crystal & system & method & remark & core-level Mo 3d5/2 binding energy (from the Fermi level, calibrated to one measured line) [eV] & core-level Mo 3d5/2 binding-energy shift (relative to the substrate's own line) [eV] \\
\hline
bare Mo(110) & surface Mo atom (bonded to 10 Mo, and to Cl of the adsorbate; level with the adsorbate-free surface's top heavy atom; one of 5 alike) beside reacted SiH2Cl2 (split into SiH2 (on Mo) and 2 × Cl (on Mo)), coverage 0.89 per nm² & PBEsol ΔSCF on r²SCAN+rVV10 geometries & its lab check passed, but had no case like this; other products may be lower & 227.74 & -0.15 \\